Calculated properties

harmonic transition-state theory on r2SCAN+rVV10//rev-vdW-DF2 predicts that the surface reaction CHOH_ads → HCO_ads + H_ads on RuAl(110), Al/Ru termination (remark: the same calculation in rev-vdW-DF2 missed its lab check on barriers; the slab's lower magnetic state isn't used; further bonds break past the saddle) has a log10(k_f/s⁻¹) at 200 °C of 6.1, a log10(k_f/s⁻¹) at 300 °C of 7.3, a log10(k_f/s⁻¹) at 400 °C of 8.3 and a log10(k_rev/s⁻¹) at 300 °C, per site at unit coverages of -2.3.

r2SCAN on HSE06 geometries gives an As atom occupying a Si lattice site paired with a vanadium atom occupying a Si lattice site in 4H-SiC (P6₃mc) (4H polytype, charge 0, spin 1, on the hexagonal site of Si and the quasi-cubic site of Si, about Cs symmetry, nucleus: Si with 4 C at 1.84 to 1.90 Å, 3.09 Å from the atom with the most spin, mean of 2 alike) (remark: the isotropic part lacks core polarization) an isotropic part of the ²⁹Si hyperfine tensor of -17.8 MHz and an axial component b of the ²⁹Si hyperfine tensor (A∥ = a + 2b) of -0.86 MHz.

hybrid DFT (HSE06) gives a beryllium divacancy (V_Be–V_Be) in bromellite (BeO) (charge-state-specific ground-state geometry) (remark: the spin is unsure; not checked against measurements) a lowest principal value of the force dipole tensor at defect charge q = -1, Fermi level at the top of the valence band (positive when it dilates the crystal) of 2.9 eV, a middle eigenvalue of the elastic dipole tensor, charge state -1, E_F at the valence band maximum (positive for lattice expansion) of 9.6 eV and a highest elastic dipole principal value for the defect with charge -1, Fermi level at the top of the valence band (expansion positive) of 10.5 eV.

rev-vdW-DF2//r2SCAN+rVV10 gives the etch step CF3I(g) → CF3 (on 1 O) + I (on 1 Ge) (CF3I breaking its C-I bond) on clean rutile GeO₂(110) surface (1.07 nm² surface cell) (remark: not checked against measurements; sensitive to the slab's thickness) a ΔE‡ relative to the adsorbed reactants of 1.68 eV, a transition-state energy relative to the separated reactants of 1.00 eV, a reverse activation energy of 2.56 eV and a largest energy rise from any state to a later one on the reaction profile (overall barrier) of 1.68 eV.

ωB97X-D3(BJ) predicts that the reactant complex of the gas-phase ligand exchange NbH3Cp2 + Al(CH3)3 → NbH3(CH3)Cp + Al(CH3)2Cp (S = 0) has a d(Al–C) for the bond formed by the reaction of 3.33 Å and a Mayer bond order of the Al–C bond formed in the reaction of 0.00.

hybrid DFT (HSE06) gives Pb on Hf's site in monoclinic HfO2 (P21/c) (charge -1, spin 1/2, about C1 symmetry, nucleus: O with 3 Hf at 2.12 to 2.21 Å and 1 Pb at 2.40 Å, 2.4 Å from the atom with the most spin) (remark: this charge is never the stable one) a l = 1 component of the spin population in the atom's PAW sphere of 0.051 electrons.

rev-vdW-DF2 predicts that CHCCCH/Ir(100) (remark: this method missed its lab check) has an adsorption energy (negative values indicate binding) of -5.17 eV and a formation energy w.r.t. CH₄(g) + H₂(g) of 3.68 eV.

hybrid DFT (HSE06) predicts that an O–S defect pair (O_As–S_As) in GaAs (charge +1, spin 1/2, about Cs symmetry, nucleus: As with 4 Ga at 2.43 to 2.46 Å, 6.19 Å from the atom with the most spin) (remark: this charge is never the stable one; the isotropic part lacks core polarization; in a test radical the isotropic part was over 25% off the all-electron value) has a ⁷⁵As isotropic hyperfine coupling constant a_iso of 16.3 MHz and an axial component T of the As-75 hyperfine tensor (A∥ = a_iso + 2T) of 4.41 MHz.

LDA on PBEsol geometries predicts that a-Ir₇₂Ta₁₈N₁₀ (prepared by the melt-quenching technique) (remark: a learned potential made the glass) has a DOS at the Fermi level of 0.78 states/(eV atom).

r2SCAN+rVV10 gives a free-standing (001) film of 6 cation layers cut from monoclinic (P21/c) ZrO2 (2×1 cell, bare, doped with 2 Gd for Zr and 1 O vacancy per 54 Å² cell, dopants in the second cation layer) (remark: this method missed its lab check; includes a lasting rearrangement of the host; includes the doped film's leaving its phase with the dopants in the middle) a segregation energy (mid-film reference, negative values favorable) of -0.244 eV per Gd.

rev-vdW-DF2 gives Mo(N(CH3)2)4 adsorbed on Mo(110) precovered with 9.1 CO per nm² (surface cell area 1.75 nm²) (remark: this method missed its lab check on clean surfaces; an adsorbed state may be short-lived; it binds differently on the clean surface) a coverage-induced change in adsorption energy from the clean surface (positive if weaker) of 1.16 eV.

r2SCAN on PBEsol geometries gives zinc atoms randomly occupying ruthenium lattice sites in Ru (P6₃/mmc) (N_defects/N_sites = 3.1/100) an approx. Ru share of PDOS(E_F) of 99 % and an approx. Zn share of PDOS(E_F) of 1 %.